r2SCAN meta-GGA gives orthorhombic sodium tetrachlorogallate (100) (P2$_{1}$2$_{1}$2$_{1}$) (remark: perhaps lowered by a distortion) a surface formation energy of 0.12 J m-2. r2SCAN meta-GGA predicts that the (111) surface of BaIn (Pm-3m) has a surface formation energy of 0.56 J m-2. r2SCAN meta-GGA predicts that monoclinic Sr$_{2}$AgScO$_{4}$ (P2$_{1}$/c) has a calculated band-gap energy of 2.27 eV. BEEF-vdW, on RPBE's structures gives the (201) surface of HfTa2N4 (C2/m) (slab: large) an O adsorption energy (BEEF-vdW) of -0.86 eV. RPBE predicts that CsPt4Ge4 (I4/m) (remark: +3.40 eV on another face) has a ΔE_C (RPBE) of 4.04 eV. r2SCAN meta-GGA gives cubic Ta$_{6}$MoFe (Pm$\bar{3}$) a total magnetic moment per atom of 0.00 μB/atom. r2SCAN meta-GGA gives monoclinic Er$_{2}$Rh$_{2}$Th$_{2}$HfO$_{12}$ (C2/m) (remark: 4f moments left out) a total magnetic moment per atom of 0.00 μB/atom. r2SCAN meta-GGA predicts that tetragonal cesium hexabromotungstate(V) (I$\bar{4}$m2) has a density of 4.25 g/cc, an energy relative to the most stable decomposition products of 16 meV per atom and a cohesive energy (E$_{coh}$) of 3.06 eV per atom. r2SCAN meta-GGA gives the (120) surface of Pd13B2 (P-1) a surface formation energy of 1.64 J m-2. r2SCAN meta-GGA gives tetragonal Mg$_{2}$Rh$_{5}$SiB$_{2}$ (311) (P4/mbm) a surface formation energy of 2.13 J m-2. r2SCAN meta-GGA gives orthorhombic Sc$_{3}$In$_{5}$ (111) (Cmmm) a work function of 3.74 eV. r2SCAN meta-GGA gives the (112) surface of RhZn8Si7Sb16 (I-4) a surface formation energy of 0.63 J m-2.